Calculated properties

We ran vdW-DF-cx on monoclinic magnesium tin nitride (MgSnN2) (#8) (remark: doubtful: it includes the strain energy of another functional's geometry) and found that its formation energy per atom is -0.52 eV/atom.

When orthorhombic TaNbRu2Co2 (#44) is calculated with GGA-PBEsol, the formation energy per atom is -0.14 eV/atom.